First-principles data

compound  theory  remark  log₁₀ of the desorption rate coefficient in s⁻¹ at 200 °C  log₁₀ of the desorption rate coefficient in s⁻¹ at 300 °C  log₁₀ of the desorption rate coefficient in s⁻¹ at 400 °C
TaBr5* on Si-terminated TaSi2(10-12)  detailed balance with unit sticking on r2SCAN+rVV10//rev-vdW-DF2  the same calculation in rev-vdW-DF2 missed its lab check on binding energies; some starts fell apart, so it may be short-lived  -4.6  -0.7  2.0